DFT results

We ran PBEsol on Si: the Si(001) surface with 2 P, 1 Si and 1 H added, structure 69832d and found that its energy difference ΔE with respect to the starting configuration is 0.36 eV.